crystal, symmetry, case, method, remark, result
KN4Zr3, R-3m, -, r2SCAN+rVV10, -, density 5.65 g/cm³; energy relative to competing phases 5 meV atom⁻¹; cohesion energy 6.45 eV per atom; density of states at the Fermi level 0.17 per eV per atom
Mg3Si2Y4, P2/m, -, r²SCAN, -, V/N 25.0 Å³/atom
Ag8Ir8O27, R3m, -, r²SCAN, -, formation energy per atom -0.59 eV per atom
GeMn2O12Si4, P-1, -, r2SCAN+U+rVV10, -, K0 81 GPa
Ge8K15NaO33Zn8, P1, -, r²SCAN, -, density 3.81 g/cm³; energy relative to competing phases 18 meV atom⁻¹; cohesion energy 4.15 eV per atom
ClGaSSeTeTi, P-3m1, -, r2SCAN+D4, -, net magnetization 0.00 μ_B/atom
BiNaSTe, P4/nmm, -, r2SCAN+rVV10, -, G-modulus 16 GPa; Young's modulus (Y) 41 GPa
Zn2TiO4 (dizinc titanate), Imma, -, r²SCAN, -, position of the hole polaron level relative to the valence band edge 1.16 eV; EST(h⁺) 0.34 eV
SrGa2O4 (strontium gallate), I-4, -, r²SCAN, -, net magnetization 0.00 μ_B/atom
CdPd7BrF15, R3, (2-1-16) surface, r²SCAN, perhaps lowered by a distortion, E_surf 0.64 J/m^2
IrMgO8SbSnZn(210) surface, P2, -, r²SCAN, may be polar, E_surf 1.24 J/m^2
GeMg2Pt5, Pbam, -, r²SCAN, -, G-modulus 77 GPa; Young's modulus (Y) 204 GPa
AlCaCuLi(110) surface, F-43m, -, GGA-PBEsol, -, E_surf 0.64 J/m^2
Cd5Cl10H2MnO2, R-3m, -, HSE06+D3, -, largest atom-resolved magnetic moment 4.51 μB; μ_0M_s 0.14 T
As9SbTi3W2, C2/m, -, r²SCAN, -, V/N 17.9 Å³/atom
B10C10Sr4Th, P4/m, -, GGA-PBEsol, -, net magnetization 0.00 μ_B/atom